DFT results

| crystal | symmetry | theory | result |
|---|---|---|---|
| Ti<sub>4</sub>IrAl | #12 | DFT-r2SCAN | 3d-projected local density of states at the Fermi level per eV per titanium atom 0.68; 5d-projected local density of states at the Fermi level per eV per iridium atom 0.39; 3p-projected local density of states at the Fermi level per eV per aluminum atom 0.26 |
| BaCa<sub>2</sub>Mg | #139 | DFT-r2SCAN | 5d-projected local density of states at the Fermi level per eV per barium atom 1.72; 3d-projected local density of states at the Fermi level per eV per calcium atom 0.66 |
| ZrSi<sub>64</sub> | #215 | DFT-r2SCAN | 4d-projected local density of states at the Fermi level per eV per zirconium atom 1.32; 3p-projected local density of states at the Fermi level per eV per silicon atom 0.062 |
| PrNiO<sub>3</sub> | #62 | r2SCAN+U | 5d-projected local density of states at the Fermi level per eV per praseodymium atom 0.008; 3d-projected local density of states at the Fermi level per eV per nickel atom 0.17; 2p-projected local density of states at the Fermi level per eV per oxygen atom 0.14 |
| TaFe<sub>2</sub>Rh | #123 | DFT-r2SCAN | 5d-projected local density of states at the Fermi level per eV per tantalum atom 0.31; 3d-projected local density of states at the Fermi level per eV per iron atom 0.75; 4d-projected local density of states at the Fermi level per eV per rhodium atom 0.27 |
| Gd<sub>5</sub>Bi<sub>3</sub> | #193 | r2SCAN+rVV10 | 5d-projected local density of states at the Fermi level per eV per gadolinium atom 0.49; 4f-projected local density of states at the Fermi level per eV per gadolinium atom 0.021; 6s-projected local density of states at the Fermi level per eV per bismuth atom 0.005; 6p-projected local density of states at the Fermi level per eV per bismuth atom 0.067 |
| Ti<sub>4</sub>PdZn | #123 | DFT-r2SCAN | 3d-projected local density of states at the Fermi level per eV per titanium atom 0.74; 4d-projected local density of states at the Fermi level per eV per palladium atom 0.20; 3d-projected local density of states at the Fermi level per eV per zinc atom 0.014 |
| NbPo<sub>2</sub> | #160 | r2SCAN+rVV10 | 4d-projected local density of states at the Fermi level per eV per niobium atom 0.42; 6p-projected local density of states at the Fermi level per eV per polonium atom 0.093 |
| Sr<sub>3</sub>Pt<sub>4</sub>As<sub>4</sub> | #71 | DFT-r2SCAN | 4d-projected local density of states at the Fermi level per eV per strontium atom 0.15; 5d-projected local density of states at the Fermi level per eV per platinum atom 0.27; 4s-projected local density of states at the Fermi level per eV per arsenic atom 0.032; 4p-projected local density of states at the Fermi level per eV per arsenic atom 0.31 |
| Co4Pt | I4/m | DFT-r2SCAN | 3d-projected local density of states at the Fermi level per eV per cobalt atom 0.93; 5d-projected local density of states at the Fermi level per eV per platinum atom 0.38 |
| AcSbS | #129 | r2SCAN+rVV10 | 6d-projected local density of states at the Fermi level per eV per actinium atom 0.023; 5f-projected local density of states at the Fermi level per eV per actinium atom 0.014; 5s-projected local density of states at the Fermi level per eV per antimony atom 0.028; 5p-projected local density of states at the Fermi level per eV per antimony atom 0.18; 3p-projected local density of states at the Fermi level per eV per sulfur atom 0.006 |
| GeP | #164 | r2SCAN+rVV10 | 4s-projected local density of states at the Fermi level per eV per germanium atom 0.075; 4p-projected local density of states at the Fermi level per eV per germanium atom 0.077; 3p-projected local density of states at the Fermi level per eV per phosphorus atom 0.14 |
| Heusler TmAu2In | Fm-3m | DFT-r2SCAN | 5d-projected local density of states at the Fermi level per eV per thulium atom 0.67; 5d-projected local density of states at the Fermi level per eV per gold atom 0.087; 5s-projected local density of states at the Fermi level per eV per indium atom 0.039; 5p-projected local density of states at the Fermi level per eV per indium atom 0.45 |
| VMnIr<sub>2</sub> | #25 | DFT-r2SCAN | 3d-projected local density of states at the Fermi level per eV per vanadium atom 1.02; 3d-projected local density of states at the Fermi level per eV per manganese atom 0.39; 5d-projected local density of states at the Fermi level per eV per iridium atom 0.45 |
| Mg<sub>2</sub>Ag<sub>6</sub>Zn<sub>3</sub> | #12 | DFT-r2SCAN | 4d-projected local density of states at the Fermi level per eV per silver atom 0.034; 3d-projected local density of states at the Fermi level per eV per zinc atom 0.005 |
| YNi<sub>3</sub>Cu<sub>2</sub> | #191 | DFT-r2SCAN | 4d-projected local density of states at the Fermi level per eV per yttrium atom 0.40; 3d-projected local density of states at the Fermi level per eV per nickel atom 0.82; 3d-projected local density of states at the Fermi level per eV per copper atom 0.11 |
| TiRhAu | Cmcm | DFT-r2SCAN | 3d-projected local density of states at the Fermi level per eV per titanium atom 0.99; 4d-projected local density of states at the Fermi level per eV per rhodium atom 0.32; 5d-projected local density of states at the Fermi level per eV per gold atom 0.11 |
| Ti2AlSn3 | Amm2 | DFT-r2SCAN | 3d-projected local density of states at the Fermi level per eV per titanium atom 0.86; 3p-projected local density of states at the Fermi level per eV per aluminum atom 0.14; 5s-projected local density of states at the Fermi level per eV per tin atom 0.014; 5p-projected local density of states at the Fermi level per eV per tin atom 0.092 |
| VMnFe | #156 | DFT-r2SCAN | 3d-projected local density of states at the Fermi level per eV per vanadium atom 0.32; 3d-projected local density of states at the Fermi level per eV per manganese atom 0.28; 3d-projected local density of states at the Fermi level per eV per iron atom 0.34 |
| MoNiPt<sub>14</sub> | #123 | DFT-r2SCAN | 4d-projected local density of states at the Fermi level per eV per molybdenum atom 1.08; 3d-projected local density of states at the Fermi level per eV per nickel atom 1.06; 5d-projected local density of states at the Fermi level per eV per platinum atom 1.07 |
| V<sub>6</sub>W<sub>3</sub>Ru | #11 | DFT-r2SCAN | 3d-projected local density of states at the Fermi level per eV per vanadium atom 0.62; 5d-projected local density of states at the Fermi level per eV per tungsten atom 0.34; 4d-projected local density of states at the Fermi level per eV per ruthenium atom 0.21 |
| Ag<sub>3</sub>Sc<sub>3</sub>AlSe<sub>8</sub> | #166 | DFT-r2SCAN | 4d-projected local density of states at the Fermi level per eV per silver atom 0.21; 3d-projected local density of states at the Fermi level per eV per scandium atom 0.096; 3p-projected local density of states at the Fermi level per eV per aluminum atom 0.006; 4p-projected local density of states at the Fermi level per eV per selenium atom 0.40 |
| Sr<sub>2</sub>CuZn<sub>3</sub> | #69 | DFT-r2SCAN | 4d-projected local density of states at the Fermi level per eV per strontium atom 0.86; 3d-projected local density of states at the Fermi level per eV per copper atom 0.069; 3d-projected local density of states at the Fermi level per eV per zinc atom 0.006 |
| CrPt<sub>9</sub>Sb<sub>2</sub> | #123 | DFT-r2SCAN | 3d-projected local density of states at the Fermi level per eV per chromium atom 0.89; 5d-projected local density of states at the Fermi level per eV per platinum atom 0.50; 5s-projected local density of states at the Fermi level per eV per antimony atom 0.030; 5p-projected local density of states at the Fermi level per eV per antimony atom 0.11 |
| Sr<sub>2</sub>Ni<sub>5</sub>Zn<sub>12</sub> | #166 | DFT-r2SCAN | 4d-projected local density of states at the Fermi level per eV per strontium atom 0.73; 3d-projected local density of states at the Fermi level per eV per nickel atom 0.68; 3d-projected local density of states at the Fermi level per eV per zinc atom 0.010 |
| MgNiIrAl | #216 | DFT-r2SCAN | 3d-projected local density of states at the Fermi level per eV per nickel atom 0.57; 5d-projected local density of states at the Fermi level per eV per iridium atom 0.39; 3p-projected local density of states at the Fermi level per eV per aluminum atom 0.25 |
| LaNi3Ir2 | Cmmm | DFT-r2SCAN | 5d-projected local density of states at the Fermi level per eV per lanthanum atom 0.18; 4f-projected local density of states at the Fermi level per eV per lanthanum atom 0.068; 3d-projected local density of states at the Fermi level per eV per nickel atom 0.79; 5d-projected local density of states at the Fermi level per eV per iridium atom 0.92 |
| Ba<sub>3</sub>Au<sub>2</sub>Zn<sub>2</sub> | #71 | DFT-r2SCAN | 5d-projected local density of states at the Fermi level per eV per barium atom 0.91; 5d-projected local density of states at the Fermi level per eV per gold atom 0.037; 3d-projected local density of states at the Fermi level per eV per zinc atom 0.005 |
| Sc<sub>2</sub>Zr | #12 | DFT-r2SCAN | 3d-projected local density of states at the Fermi level per eV per scandium atom 0.85; 4d-projected local density of states at the Fermi level per eV per zirconium atom 0.80 |
| ordered LaSn<sub>0.5</sub>Si<sub>0.5</sub> | #38 | DFT-r2SCAN | 5d-projected local density of states at the Fermi level per eV per lanthanum atom 0.97; 4f-projected local density of states at the Fermi level per eV per lanthanum atom 0.082; 5s-projected local density of states at the Fermi level per eV per tin atom 0.012; 5p-projected local density of states at the Fermi level per eV per tin atom 0.25; 3p-projected local density of states at the Fermi level per eV per silicon atom 0.24 |
| Nb<sub>2</sub>CSb<sub>2</sub> | #166 | r2SCAN+rVV10 | 4d-projected local density of states at the Fermi level per eV per niobium atom 0.68; 2p-projected local density of states at the Fermi level per eV per carbon atom 0.084; 5s-projected local density of states at the Fermi level per eV per antimony atom 0.018; 5p-projected local density of states at the Fermi level per eV per antimony atom 0.35 |
| TiMnCoPt | #216 | DFT-r2SCAN | 3d-projected local density of states at the Fermi level per eV per titanium atom 0.89; 3d-projected local density of states at the Fermi level per eV per manganese atom 0.13; 3d-projected local density of states at the Fermi level per eV per cobalt atom 0.11; 5d-projected local density of states at the Fermi level per eV per platinum atom 0.12 |